DFT results

When the P_N defect in w-AlN (defect charge of +4) is calculated with r2SCAN (remark: metastable, as the same atoms form a lower defect), the N Bader charge (one atom, 3.5 Å from the defect center) is -2.39 e, the N Bader charge (one atom, 3.6 Å from the defect center) is -2.38 e, the Al Bader charge (one atom, 4.4 Å from the defect center) is 2.39 e and the N Bader charge (one atom, 4.6 Å from the defect center) is -2.45 e.
When V_B–H_i in h-BN (at the measured lattice, charge -2, atom: N with 1 H at 1.06 Å and 2 B at 1.40 to 1.41 Å, 1.1 Å from the defect) is calculated with r2SCAN, the net Bader charge on N in the ground state is -2.04 e and the change in N Bader charge relative to the perfect crystal is 0.18 e.